r2SCAN+rVV10 run on inverse spinel dicobalt titanate (Imma), neutral Ti-on-Co antisite (6-fold site), calculated in a cell of 28 atoms (remark: not the ground state) finished: total spin magnetic moment of the cell = 19 Bohr magnetons, largest atomic spin magnetic moment = 2.590 Bohr magnetons
DFT (LDA) run on ordered Zr0.5Ti0.5SnSe4 (P3m1), neutral Se vacancy (site 8 of 8), calculated in a cell of 48 atoms (remark: doubtful: the moment doesn't fit the electron count, so bands are partly filled on this k-mesh) finished: total spin magnetic moment of the cell = 1.126 Bohr magnetons, largest atomic spin magnetic moment = 0.164 Bohr magnetons
MS-B86bl run on BaHfO8P2 (C2/m), substitutional Ge impurity at the P site, site fraction 1/6 finished: total spin magnetic moment of the cell = 1 Bohr magnetons, largest atomic spin magnetic moment = 0.685 Bohr magnetons
DFT-PBEsol run on wolframite nickel tungsten oxide, substitutional Au impurity at the Ni site, site fraction 1/4 (remark: not the ground state; doubtful: the moment doesn't fit the electron count, so bands are partly filled on this k-mesh) finished: total spin magnetic moment of the cell = 5.615 Bohr magnetons, largest atomic spin magnetic moment = 1.520 Bohr magnetons
r2SCAN+rVV10 run on RbBeF3 (P212121), neutral F vacancy (site 1 of 3), 40-atom cell finished: total spin magnetic moment of the cell = 1 Bohr magnetons, largest atomic spin magnetic moment = 0.051 Bohr magnetons
DFT-PBEsol run on BrCl3Fr (P1), neutral Cl vacancy (site 1 of 6), calculated in a cell of 30 atoms finished: total spin magnetic moment of the cell = 1 Bohr magnetons, largest atomic spin magnetic moment = 0.469 Bohr magnetons
DFT-PBEsol run on Se10Sn2Ti2Zr, neutral Se vacancy (next to 1 Sn and 2 Ti) in a sheet, calculated in a cell of 30 atoms (remark: doubtful: the moment doesn't fit the electron count, so bands are partly filled on this k-mesh) finished: total spin magnetic moment of the cell = 1.333 Bohr magnetons, largest atomic spin magnetic moment = 0.265 Bohr magnetons
r2SCAN+rVV10 run on copper(II) metasilicate (CuSiO3) (Pmma), substitutional Sn impurity at the Si site, doped with 12.5% tin (remark: not the ground state) finished: total spin magnetic moment of the cell = 8 Bohr magnetons, largest atomic spin magnetic moment = 0.721 Bohr magnetons
r2SCAN+D3(BJ)-ATM run on Ag3Se4V (P-43m), neutral vanadium-on-Ag antisite, calculated in a cell of 32 atoms finished: total spin magnetic moment of the cell = 4 Bohr magnetons, largest atomic spin magnetic moment = 1.778 Bohr magnetons
MS1 run on wurtzite ZnS (P63mc), Ir substituting for Zn, 1 in 18 finished: total spin magnetic moment of the cell = 3 Bohr magnetons, largest atomic spin magnetic moment = 1.683 Bohr magnetons
DFT (r2SCAN) run on ScVO4 (Cmcm), Ti substituting for V, 1 in 6 finished: total spin magnetic moment of the cell = 1 Bohr magnetons, largest atomic spin magnetic moment = 0.286 Bohr magnetons
hybrid DFT (HSE06) run on Al7N2As5 (Cm), Cd substituting for Al (site 4 of 4), 1 in 14 (remark: doubtful) finished: total spin magnetic moment of the cell = 0.000 Bohr magnetons, largest atomic spin magnetic moment = 0.000 Bohr magnetons
DFT (r2SCAN) run on AsCa3P2 (P-62m), substitutional Si impurity at the As site, site fraction 1/6 (remark: doubtful) finished: total spin magnetic moment of the cell = 0.500 Bohr magnetons, largest atomic spin magnetic moment = 0.097 Bohr magnetons
DFT-PBEsol run on y-YPS, substitutional H impurity at the O site (site 5 of 5), site fraction 1/28 finished: total spin magnetic moment of the cell = 1 Bohr magnetons, largest atomic spin magnetic moment = 0.093 Bohr magnetons
r2SCAN+rVV10 run on AuMg2Pd9 (P4/mmm), substitutional Ni impurity at the Au site, site fraction 1/4 (remark: doubtful) finished: total spin magnetic moment of the cell = 2.497 Bohr magnetons
DFT-PBEsol run on NiTa2O6 (P42/mnm), Bi substituting for Ta, 1 in 8 finished: total spin magnetic moment of the cell = 8 Bohr magnetons, largest atomic spin magnetic moment = 1.560 Bohr magnetons
MS0 run on BaLa2Te4 (Cmcm), Bi substituting for Te (next to 2 Ba and 2 La), 1 in 16 finished: total spin magnetic moment of the cell = 1.001 Bohr magnetons, largest atomic spin magnetic moment = 0.317 Bohr magnetons
DFT (r2SCAN) run on AsRhS (Pca21), substitutional Ni impurity at the Rh site, site fraction 1/8 finished: total spin magnetic moment of the cell = 1 Bohr magnetons, largest atomic spin magnetic moment = 0.618 Bohr magnetons
optB88-vdW run on AlAs2Na3 (Ibam), substitutional Sn impurity at the As site, site fraction 1/16 finished: total spin magnetic moment of the cell = 1.001 Bohr magnetons, largest atomic spin magnetic moment = 0.243 Bohr magnetons
DFT-PBEsol run on strontium diiodide (SrI2) (Pbca), substitutional Te impurity at the I site (3-fold site), site fraction 1/16 finished: total spin magnetic moment of the cell = 1 Bohr magnetons
r2SCAN+rVV10 run on silver tetracyanoborate (AgBC4N4) (P-43m), substitutional Pd impurity at the Ag site, site fraction 1/4 finished: total spin magnetic moment of the cell = 1 Bohr magnetons, largest atomic spin magnetic moment = 0.769 Bohr magnetons
hybrid DFT (HSE06) run on Ba2Co2LaO8Ta (P4/mmm), neutral La-on-Ba antisite, calculated in a cell of 28 atoms finished: total spin magnetic moment of the cell = 11.22 Bohr magnetons, largest atomic spin magnetic moment = 2.588 Bohr magnetons
DFT-PBEsol run on FNdSe (P4/nmm), neutral Cu in an interstitial position, calculated in a cell of 24 atoms finished: total spin magnetic moment of the cell = 25 Bohr magnetons, largest atomic spin magnetic moment = 3.054 Bohr magnetons
LDA+U run on cobalt(II) fluorosulfate (CoS2O6F2) (P-3), neutral interstitial S, calculated in a cell of 33 atoms finished: total spin magnetic moment of the cell = 9 Bohr magnetons, largest atomic spin magnetic moment = 2.719 Bohr magnetons
HSE06+D3(BJ) run on Hf3Se9TeV2 (P3m1), substitutional Nb impurity at the vanadium site (next to 6 Se), site fraction 1/6 finished: total spin magnetic moment of the cell = 7.342 Bohr magnetons, largest atomic spin magnetic moment = 1.866 Bohr magnetons
DFT (r2SCAN) run on Li6S2Se (C2/m), substitutional As impurity at the S site, site fraction 1/8 finished: total spin magnetic moment of the cell = 0.999 Bohr magnetons, largest atomic spin magnetic moment = 0.335 Bohr magnetons
BEEF-vdW run on ordered Hf0.5Ti0.5VSe4, neutral Se vacancy (next to 2 Hf and 1 V) in a sheet, calculated in a cell of 36 atoms (remark: doubtful) finished: total spin magnetic moment of the cell = 7.591 Bohr magnetons
CAM-B3LYP run on GaSe (P-6m2), Mg substituting for Ga (site 1 of 2), 1 in 16 (remark: doubtful) finished: total spin magnetic moment of the cell = 0.500 Bohr magnetons, largest atomic spin magnetic moment = 0.110 Bohr magnetons
DFT-PBEsol run on Gd2Cl3 (C2/m), neutral Gd vacancy (5-fold site), 30-atom cell finished: total spin magnetic moment of the cell = 80 Bohr magnetons, largest atomic spin magnetic moment = 7.032 Bohr magnetons
r2SCAN+D3(BJ) run on ordered W0.75Mo0.25SSe0.5Te0.5 (P3m1), substitutional P impurity at the S site (site 4 of 4), site fraction 1/16 (remark: doubtful) finished: total spin magnetic moment of the cell = 0.195 Bohr magnetons, largest atomic spin magnetic moment = 0.023 Bohr magnetons
optB86b-vdW run on magnesium metagermanate ilmenite, substitutional P impurity at the O site, site fraction 1/24 finished: total spin magnetic moment of the cell = 0.999 Bohr magnetons, largest atomic spin magnetic moment = 0.354 Bohr magnetons
r2SCAN+D4 run on ordered Ga0.5Al0.5P0.75Sb0.25 (P3m1), neutral Sb vacancy, calculated in a cell of 32 atoms (remark: doubtful: the moment doesn't fit the electron count, so bands are partly filled on this k-mesh) finished: total spin magnetic moment of the cell = 0.556 Bohr magnetons, largest atomic spin magnetic moment = 0.059 Bohr magnetons